DFT results

rock-salt zirconium(III) nitride(001) surface (space group Fm-3m) (4.6 Å film) was studied in optB88-vdW, where its work function equals 3.06 eV. Experimentally, ZrN (Fm-3m) has a work function of 3.9 eV.
The (100) surface of Pd2GeSi (space group Pmn21) (3.4 Å film) was studied in GGA-PBE, where its work function equals 4.60 eV.
A (100) thin film of manganese aluminum germanide (about 8 Å thick) was studied in optB86b-vdW, where its work function equals 4.71 eV.
The (001) surface of Ru2Pt (space group Immm) (12.2 Å film) was studied in GGA-PBE, where its work function equals 4.30 eV.
Within GGA-PBE, Ni4W(001) surface (space group I4/m) (5.3 Å film) is found to have a work function of 4.77 eV.
Within revPBE+D3(BJ), a 2D slab of CuO2Sn (space group P4mm) (2 layers) (remark: doubtful) is found to have a work function of 5.09 eV.
Within LDA, a sheet of H4FeMnO4 (space group P2/m) (1 layer) (remark: not the ground state; doubtful) is found to have a work function of 1.89 eV.
Within GGA-PBEsol, B20 cobalt monosilicide(001) surface (6.6 Å film) is found to have a work function of 4.53 eV. Experiment gives CoSi (P213) a work function of 4.87 eV (polycrystal).
Within WC, Pd3Pt2(100) surface (space group C2/m) (4.0 Å film) is found to have a work function of 5.18 eV.
ordered Sn0.5Ge0.5(0001) surface (space group P-6m2) (14.1 Å film, hydrogen-capped) was studied in WC, where its work function equals 4.32 eV.
Within revPBE, a (001) film of MnB (about 8 Å thick, with Cr for the outermost Mn) is found to have a work function of 4.18 eV.
A 2D slab of SSnTe (space group P3m1) (1 layer) was studied in PBE+D3(BJ) (remark: doubtful), where its work function equals 4.75 eV.
A (0001) thin film of tungsten silicide (about 9 Å thick) was studied in GGA-PBEsol, where its work function equals 4.40 eV.
Within GGA-PBEsol, Si4TaTi(100) surface (space group C2/m) (13.6 Å film) is found to have a work function of 4.39 eV.
Li5Sn2(0001) surface (space group R-3m) (13.2 Å film) was studied in GGA-PBEsol, where its work function equals 3.43 eV.
Within LDA, AlMoSi(0001) surface (space group P3212) (11.0 Å film) is found to have a work function of 4.34 eV.
Within GGA-PBE, C2NbSc(10-10) surface (space group R-3m) (5.5 Å film) is found to have a work function of 3.84 eV.
BiO2Y2(101) surface (space group I4/mmm) (11.1 Å film) was studied in GGA-PBE, where its work function equals 2.30 eV.
Within rev-vdW-DF2, a 2D slab of AsClFe2 (space group P4mm) (3 layers) (remark: doubtful) is found to have a work function of 4.94 eV.
The (101) surface of CoIrSi4 (space group P4/mmm) (9.6 Å film) was studied in vdW-DF, where its work function equals 5.03 eV.
N3VW2(010) surface (space group Amm2) (5.7 Å film) was studied in r²SCAN+SOC, where its work function equals 4.57 eV.
MnP-type cobalt monophosphide(100) surface (5.0 Å film) was studied in LDA, where its work function equals 5.40 eV.
NiAs-type PtSn(10-10) surface (space group P63/mmc) (7.1 Å film) was studied in WC, where its work function equals 4.36 eV.
The (100) surface of C54 TiGe2 (space group Fddd) (3.7 Å film) was studied in GGA-PBEsol, where its work function equals 4.08 eV.
Within GGA-PBEsol, TaW(100) surface (space group Cmmm) (4.9 Å film) is found to have a work function of 3.10 eV.
Within r²SCAN, Ga3Pd7(010) surface (space group C2/m) (8.2 Å film) is found to have a work function of 4.64 eV.
Within LDA, CNbTa(11-20) surface (space group P3m1) (6.3 Å film) is found to have a work function of 3.79 eV.
A (111) thin film of Ir3Sc (about 9 Å thick, with La for the outermost Sc) was studied in r²SCAN, where its work function equals 2.64 eV.
Within GGA-PBEsol, C6HfNb3Ti2(100) surface (space group C2/m) (6.6 Å film) is found to have a work function of 3.86 eV.
Within LDA, a (001) thin film of platinum diarsenide (about 11 Å thick, with Bi for the outermost As) is found to have a work function of 3.99 eV.
A (10-10) film of AuCuSn2 (about 8 Å thick, with Ag for the outermost Sn) was studied in PBE+D3, where its work function equals 4.35 eV.
Within GGA-PBEsol, molybdenum diphosphide(010) surface (space group Cmc21) (11.2 Å film) is found to have a work function of 4.83 eV.